Computed values

compound	space group	theory	result
CsAs3O8	C2/c	r2SCAN	mean phonon frequency (Cs) 52 cm-1; mean phonon frequency (As) 318 cm-1; mean phonon frequency (O) 498 cm-1
H6Li4Os	R-3c	r2SCAN	mean phonon frequency (Li) 314 cm-1; mean phonon frequency (Os) 129 cm-1; mean phonon frequency (H) 1065 cm-1
CaCoN2Sr	C2/m	r2SCAN	mean phonon frequency (Sr) 135 cm-1; mean phonon frequency (Ca) 211 cm-1; mean phonon frequency (Co) 218 cm-1; mean phonon frequency (N) 416 cm-1
In2Se4Te	I4/m	r2SCAN+rVV10	mean phonon frequency (In) 120 cm-1; mean phonon frequency (Te) 93 cm-1; mean phonon frequency (Se) 138 cm-1
F2O3Sr2Ti	P4/nmm	r2SCAN	mean phonon frequency (Sr) 144 cm-1; mean phonon frequency (Ti) 353 cm-1; mean phonon frequency (O) 411 cm-1; mean phonon frequency (F) 242 cm-1
BBaLaS4	P21/m	r2SCAN	mean phonon frequency (Ba) 80 cm-1; mean phonon frequency (La) 106 cm-1; mean phonon frequency (B) 549 cm-1; mean phonon frequency (S) 234 cm-1
Mg2MnCr3S8	R-3m	r2SCAN	mean phonon frequency (Mg) 261 cm-1; mean phonon frequency (Mn) 191 cm-1; mean phonon frequency (Cr) 232 cm-1; mean phonon frequency (S) 251 cm-1
SrNi2Fe(PO4)3	Imma	r2SCAN+U	mean phonon frequency (Sr) 121 cm-1; mean phonon frequency (Ni) 220 cm-1; mean phonon frequency (Fe) 260 cm-1; mean phonon frequency (P) 639 cm-1; mean phonon frequency (O) 519 cm-1
Br8K3Tl5	R-3m	r2SCAN+rVV10	mean phonon frequency (K) 114 cm-1; mean phonon frequency (Tl) 42 cm-1; mean phonon frequency (Br) 72 cm-1
wurtzite InSb	P63mc	r2SCAN+rVV10	mean phonon frequency (In) 114 cm-1; mean phonon frequency (Sb) 122 cm-1
CoO3Si	Pbca	r2SCAN+U	mean phonon frequency (Co) 204 cm-1; mean phonon frequency (Si) 583 cm-1; mean phonon frequency (O) 512 cm-1
Ag3FeO8V2	C2/c	r2SCAN+U	mean phonon frequency (Ag) 75 cm-1; mean phonon frequency (Fe) 230 cm-1; mean phonon frequency (V) 395 cm-1; mean phonon frequency (O) 409 cm-1
AlBi2FeO6	R3	r2SCAN+U	mean phonon frequency (Bi) 99 cm-1; mean phonon frequency (Fe) 252 cm-1; mean phonon frequency (Al) 389 cm-1; mean phonon frequency (O) 404 cm-1
Cr4CuGaS8	F-43m	r2SCAN	mean phonon frequency (Cu) 129 cm-1; mean phonon frequency (Ga) 182 cm-1; mean phonon frequency (Cr) 237 cm-1; mean phonon frequency (S) 282 cm-1
F6PdSi	R-3	r2SCAN	mean phonon frequency (Pd) 158 cm-1; mean phonon frequency (Si) 555 cm-1; mean phonon frequency (F) 364 cm-1
Cs2F5Mn	P4/mmm	r2SCAN+U	mean phonon frequency (Cs) 60 cm-1; mean phonon frequency (Mn) 300 cm-1; mean phonon frequency (F) 258 cm-1
Cu2CdGeSeS3	Cm	r2SCAN	mean phonon frequency (Cu) 113 cm-1; mean phonon frequency (Cd) 96 cm-1; mean phonon frequency (Ge) 199 cm-1; mean phonon frequency (Se) 159 cm-1; mean phonon frequency (S) 266 cm-1
β-SiZr	Cmcm	r2SCAN	mean phonon frequency (Zr) 184 cm-1; mean phonon frequency (Si) 323 cm-1
PRhS	P213	r2SCAN	mean phonon frequency (Rh) 211 cm-1; mean phonon frequency (P) 367 cm-1; mean phonon frequency (S) 338 cm-1
L12 ScIr3	Pm-3m	r2SCAN	mean phonon frequency (Sc) 239 cm-1; mean phonon frequency (Ir) 120 cm-1
HoMoO6Sr2	P21/c	r2SCAN+U	mean phonon frequency (Sr) 126 cm-1; mean phonon frequency (Ho) 149 cm-1; mean phonon frequency (Mo) 258 cm-1; mean phonon frequency (O) 384 cm-1
Cu3AsSeS3	Cm	r2SCAN	mean phonon frequency 182 cm-1; Debye temperature of the mean phonon frequency 349 K; widest phonon gap 21 cm-1; zero point energy 33.9 meV/atom; isochoric specific heat at 298 K 0.419 J/(g K)
In3MgSr	I-4m2	r2SCAN	mean phonon frequency (Sr) 84 cm-1; mean phonon frequency (Mg) 189 cm-1; mean phonon frequency (In) 98 cm-1
C16H24Mn2N2O10	P-1	r2SCAN+rVV10	mean phonon frequency (N) 791 cm-1; mean phonon frequency (H) 1660 cm-1; mean phonon frequency (Mn) 200 cm-1; mean phonon frequency (C) 863 cm-1; mean phonon frequency (O) 491 cm-1